Computed values

r²SCAN run on TaV3O8 in R-3, on the lattice of TaIr3O8 finished: electronic DOS in a window of about ±0.4 eV centered on the Fermi energy = 0.339 states/eV per atom, spin polarization near the Fermi level = 99.98 %, isotropic shear modulus μ (Hill approximation) = 48.50 GPa, aggregate Young's modulus Y (VRH) = 135.5 GPa, elastic stiffness coefficient c11 = 329.9 GPa, elastic stiffness coefficient c12 = 189.2 GPa
GGA-PBEsol run on UCoGa in P-62m, +2.4% biaxial strain in the (0001) plane finished: a-axis lattice constant = 6.586 Å, c = 3.861 Å, density ρ = 12.60 g/cc, mean distance to the closest neighbouring atom = 2.595 Å, smallest first-neighbour distance of uranium = 2.756 Å, longest U–neighbour distance in the first coordination sphere = 3.408 Å; vs lab value: unstrained UCoGa (Fe2P type, P-62m): a = 6.666, c = 3.932 Å (5 K); unstrained UCoGa (P-62m): density 11.96 g/cm³ (300 K)
r²SCAN run on Hf2InC MAX phase in P63/mmc finished: electronic DOS in a window of about ±0.2 eV centered on the Fermi energy = 0.235 states/eV per atom
DFT-LDA run on Tl6AlGaPtO8 in F-43m finished: calculated direct band gap = 0.823 eV
HSE run on AgI3 in R-3m finished: average volume per atom = 41 Å³ per atom
HSE06+D3 run on Ga5H9 in I4mm, at 1 GPa finished: onset of the high-absorption region (α ≥ 10/μm) = 3.664 eV, 589 nm reflectivity = 13.62 %, real part of the complex refractive index at 589 nm = 2.170, imaginary refractive index (589 nm) = 0.000, real part of the complex refractive index at 193 nm = 1.849, imaginary refractive index (193 nm) = 1.369
PET-OMAD-S (machine-learned potential) run on Ge3Si2C in P3m1 finished: elastic stiffness coefficient c44 = 45.64 GPa, polycrystalline Poisson's ratio ν (Hill average) = 0.259, HV (empirical estimate) = 7.863 GPa, vL (polycrystal) = 6.033 km/s, transverse wave speed cT in a polycrystalline solid = 3.440 km/s, Debye temperature ΘD from the average sound velocity = 434.4 K
r2SCAN+D4 run on Li3N in P6/mmm finished: lowest ω_opt(Γ) (< 0 if imaginary) = -45.90 cm-1, one-third of the trace of the high-frequency dielectric tensor = 5.112, directionally averaged long-wavelength refractive index = 2.261; vs lab value: refractive index 2.12 (at 589 nm, only one index listed)
WC run on AuPTe in Cm, under uniaxial strain of -2.4% in the [010] direction (remark: doubtful) finished: mean magnitude of the group velocity on the Fermi surface = 7.081 10⁵ m/s
PET-OMat-S (machine-learned potential) run on CaCu2AsSb in P3m1 finished: E_f = -0.3 eV atom⁻¹
SOGGA run on CdCuZn2O4 in P2/m, at 4 GPa finished: electronic DOS in a window of about ±0.2 eV centered on the Fermi energy = 0.455 states/eV per atom
HISS run on CH6BF4N3 in R3m finished: effective mass of electrons = 2.01 m_e
HSE06+D3 run on C2N2Te in Cmce, at a pressure of 3 GPa finished: calculated direct band gap = 3.986 eV, reciprocal of the direction-averaged inverse hole effective mass = 0.970 m_e
HSE run on AgCu in P4/mmm, under uniaxial strain of -2.25% in the [110] direction finished: calculated band gap Eg = 0.0 eV
r²SCAN run on A15 V3Au in Pm-3n, (111) biaxial strain, ε = -0.75% finished: a-axis lattice constant = 4.835 Å, density ρ = 10.28 g/cc, mean distance to the closest neighbouring atom = 2.488 Å, smallest first-neighbour distance of vanadium = 2.418 Å, longest V–neighbour distance in the first coordination sphere = 2.994 Å, perpendicular strain ε⊥ along the (111) normal = 0.911 %; vs lab value: unstrained V3Au (A15, Pm-3n): a = 4.876 Å
SevenNet-0 (machine-learned potential) run on Ru7Ir in P4/mmm (remark: doubtful: it relaxed to a cell whose proportions differ from the given one's by over 8%) finished: elastic stiffness coefficient c11 = 367.4 GPa, elastic stiffness coefficient c12 = 269.7 GPa, elastic stiffness coefficient c13 = 325.8 GPa, elastic stiffness coefficient c33 = 407.2 GPa, elastic stiffness coefficient c44 = 60.32 GPa
SevenNet-0 (machine-learned potential) run on Sc2Ta2BC2 in P1 finished: lowest ω_opt(Γ) (< 0 if imaginary) = 98.05 cm-1
HSE run on Ni7Cu2 in P-31m (remark: doubtful: the cell isn't fully relaxed) finished: E_f = 0.0 eV atom⁻¹
SevenNet-0+D3(BJ) (machine-learned potential) run on Zn2CdSe3 in Cmc21 finished: average volume per atom = 25 Å³ per atom
r²SCAN run on Mg4TeSeS10 in P-1, at 2 GPa finished: a-axis lattice constant = 6.515 Å, b = 6.715 Å, c = 8.693 Å, density ρ = 3.174 g/cc, mean distance to the closest neighbouring atom = 2.345 Å, smallest first-neighbour distance of magnesium = 2.447 Å
TM run on MgTiPd2 in Cmmm finished: electronic DOS in a window of about ±0.2 eV centered on the Fermi energy = 0.741 states/eV per atom
GGA-PBEsol run on IrPt2PdSi4 in Pm finished: E_f = -0.7 eV atom⁻¹
vdW-DF2 run on ZrTiIr4Cu2 in P4/mmm, at a pressure of 4 GPa finished: calculated band gap Eg = 0.0 eV
SevenNet-l3i5+D3(BJ) (machine-learned potential) run on LaFCl2 in P63/mmc, (0001) biaxial strain, ε = -0.8% finished: strain energy Es = 1.406 meV per atom, average in-plane normal stress (+ tensile, − compressive) = -1.212 GPa